First-principles data

| Formula | Symmetry | System | Functional | Result |
|---|---|---|---|---|
| orthorhombic Al2IrSc(001) surface | #63 | film 3.5 angstroms in thickness | TM | density of states N(E) averaged over approximately EF ± 0.2 eV 0.746 states/eV per atom |
| Ba2ZnAl2 | Immm | (010) surface, 13.7 Å film | EV93 | density of states N(E) averaged over approximately EF ± 0.2 eV 0.806 states/eV per atom |
| orthorhombic NiPt3(110) surface | #47 | film 6.6 angstroms in thickness | GGA-PBEsol | density of states N(E) averaged over approximately EF ± 0.2 eV 1.909 states/eV per atom; spin polarization near EF -37.18 %; largest on-site spin moment 0.858 μB |
| Ca2Au2Zn | P4/mbm | - | MS0 | density of states N(E) averaged over approximately EF ± 0.2 eV 0.520 states/eV per atom |
| orthorhombic CoSi (cobalt monosilicide) | #62 | - | GGA-PBEsol | density of states N(E) averaged over approximately EF ± 0.2 eV 0.564 states/eV per atom; spin polarization near EF -8.24 %; largest on-site spin moment 0.159 μB |
| tetragonal AgZr2Sc2 | #139 | - | v2-sregTM | density of states N(E) averaged over approximately EF ± 0.2 eV 1.264 states/eV per atom |
| tetragonal HfSb2 (hafnium diantimonide) | #140 | (101) facet, film 11.3 angstroms in thickness | sX-LDA | density of states N(E) averaged over approximately EF ± 0.2 eV 0.343 states/eV per atom |
| Mn2Ga5 | P4/mbm | (100) surface, 8.7 Å film | LDA | density of states N(E) averaged over approximately EF ± 0.2 eV 0.501 states/eV per atom; spin polarization near EF -29.50 %; largest on-site spin moment 2.745 μB |